First-principles data

Compound; Method; Result
silicon migration pathway O–Si(IV)–O at the interface between (110) silicon and SiO2 (model A, around site 8, 129° and 153° Si–O–Si angles); HSE; "formation energy referenced to the atom in crystalline Si 3.75 eV; energy difference for the hop (final minus initial) 0.0425 eV; E_mig 0.687 eV"
C hopping along Sn(for Si⁰)-Si³⁺-O at a Si(110)/SiO2 interface, model G (entry 7: Si-Si 2.42 Å, Si-O-Si 128°) at -6.0% strain; PET-MAD (a learned potential); "formation energy referenced to the atom in crystalline Si -0.545 eV; energy difference for the hop (final minus initial) 3.23 eV"